DFT results

With rev-vdW-DF2, we obtain for a substitutional Co impurity at the W site in 2H-tungsten disulfide (1 of 8 replaced) (remark: doubtful: the moment doesn't fit the electron count, so bands are partly filled on this k-mesh) a net magnetic moment of the simulation cell (spin only) of 2.128 μB and a highest spin moment of any atom of 1.286 μB.

Calculations on a 2D form of hexagonal SnAsSe₃ [P6₃mc] (1-layer-thick film) with r²SCAN yield an electronic density of states near the Fermi level (within about 0.2 eV) of 0.485 states/eV per atom.

Calculations on monoclinic Zn₂Hg₃SeTe₄ [C2] with HSE yield a computed band gap of 0.64 eV.

With r²SCAN+rVV10, we obtain for the tetragonal ZrVGe(0 0 1) surface [I4/mmm] (14.4 Å thick) an electronic density of states near the Fermi level (within about 0.2 eV) of 0.560 states/eV per atom.

With PBE0, we obtain for a substitutional N impurity at the O site (site 5 of 7) in triclinic BaH₂SiP₄O₁₄ [P-1] (dopant: N, 7.14%) (remark: doubtful: the result may have an error that comes from the set-up or the analysis) a highest spin moment of any atom of 0.245 μB.

With GGA-PBEsol, we obtain for orthorhombic Au₃In₅Sn [Imm2] an E_f of -0.24 eV atom⁻¹.

Calculations on a substitutional Pt impurity at the Ag site (6-fold site) in hexagonal LaAg₅ [P6/mmm] (1 of 30 replaced) with GGA-PBEsol (remark: doubtful) yield a ΔE_sub of -1.03 eV.

With GGA-PBEsol, we obtain for the trigonal CdZn₃Se₂Te₂(11-20) surface [P3m1] (8.4 Å thick) an electron affinity (EA) of 3.75 eV.

Calculations on Fe substituting for Mn in thortveitite-type Mn2P2O7 [C2/m] (1 in 8) with r²SCAN (remark: not the ground state) yield a net magnetic moment of the simulation cell (spin only) of 39 μB and a highest spin moment of any atom of 4.414 μB.

Calculations on hexagonal Mn₆Co₆WGe₅ [P-62m] (dopants far apart) with HISS (remark: doubtful: it includes the strain energy of another functional's geometry) yield a pair interaction energy E_int (negative values indicate attraction) of -0.679 eV.

Calculations on neutral Se on the Pt site (site 2 of 5) in trigonal Pt₅S₂Se₃Te₅ [P3m1] (supercell size: 60 atoms) with r²SCAN+D3(BJ) yield an average outward breathing displacement of the defect's nearest neighbours of 0.161 Å and a largest displacement magnitude among host-lattice atoms of 0.214 Å.

With GGA-PBEsol, we obtain for Zr substituting for Nb (site 3 of 3) in BaNb7O9 [P4/mmm] (1 in 14) an electronic density of states near the Fermi level (within about 0.4 eV) of 0.271 states/eV per atom.

Calculations on a substitutional Sb impurity at the As site in Th3P4-type Pa₃As₄ (1 of 16 replaced) with r²SCAN yield an a-axis lattice constant of 8.601 Å, an average distance from the dopant site to its 9 nearest neighbors of 3.119 Å and a relative change in volume per atom of 1.352 %.

Calculations on neutral Co on the Ir site (next to 1 Co, 8 Ir and 3 Ni) in monoclinic Ir₆CoNi [C2/m] (32-site supercell, all Δμ = 0 relative to the elemental phases) with MACE-MPA-0 (machine-learned potential) yield a formation energy of 0.11 eV.

With HSE06+BSE, we obtain for rhombohedral CsKO₈BrCl [R3m] a binding energy of the lowest zero-momentum exciton of 3.493 eV and a first bright exciton energy EX of 4.309 eV.

With r²SCAN+D3(BJ)-ATM, we obtain for a substitutional vanadium impurity at the Mo site (site 6 of 7) in orthorhombic Ti₃Mo₁₃ [Amm2] (1 of 26 replaced) a ΔE_sub of 0.01 eV.

With HSE, we obtain for monoclinic YSn [P2₁/m] a volume per atom of 27.4 Å³/atom.

With r²SCAN+D3(BJ)-ATM, we obtain for monoclinic Ta₆VMo₅C₂N₆ [Cm] (closely spaced impurity pair) an electronic density of states near the Fermi level (within about 0.4 eV) of 0.429 states/eV per atom.

Calculations on the orthorhombic ZnVO₃(1 0 0) surface [Pnma] (5.1 Å thick) with r²SCAN yield a highest spin moment of any atom of 0.790 μB.

With optB88-vdW, we obtain for Mg2Sn2P3As [C2] a computed largest energy gap near the Fermi level of 1.051 eV and a computed E_gap (HOMO-LUMO) of 1.051 eV.

With optB86b-vdW+U, we obtain for a substitutional Ti impurity at the vanadium site in rhombohedral magnesium orthovanadate [R-3m] (1 of 4 replaced) a computed largest energy gap near the Fermi level of 3.249 eV and a computed E_gap (HOMO-LUMO) of 0.000 eV. As measured, undoped Mg3V2O8 (Cmce) has an optical gap of 3.85 eV (fundamental absorption boundary, optical absorption).

With vdW-DF2, we obtain for a neutral Sb interstitial in tetragonal Ba₂AuSb [P4/mmm] (supercell size: 32 atoms) an electronic density of states near the Fermi level (within about 0.4 eV) of 0.441 states/eV per atom.

With HSE, we obtain for a substitutional Fe impurity at the Ni site in cubic ScRhNiZn [F-43m] (1 of 8 replaced) an electronic density of states near the Fermi level (within about 0.4 eV) of 0.235 states/eV per atom.

Calculations on a substitutional Se impurity at the O site in tetragonal ruthenium dioxide [P4₂/mnm] (1 of 16 replaced) with r²SCAN+D3(BJ)-ATM (remark: doubtful: it includes the strain energy of another functional's geometry) yield a ΔE_sub of 4.03 eV.